| formula | method | remark | result |
|---|---|---|---|
| amorphous Si76Al24 oxynitride with 5% N | r2SCAN+rVV10 | a learned potential made the glass | harmonic heat capacity at 500 K 0.979 kJ/(kg K); harmonic heat capacity at 600 K 1.04 kJ/(kg K) |
| amorphous Hf37La31Al25Si7 oxide | r2SCAN+rVV10 | a learned potential made the glass | mass density 6.53 g cm⁻³ |